DFT results

DFT (r2SCAN) predicts that the Hf-Ta compound HfTa5 [Cmmm, orthorhombic] has an electronic density of states N(EF) with SO coupling of 1.50 per eV per atom and a cohesive energy with SOC of 7.19 eV atom⁻¹.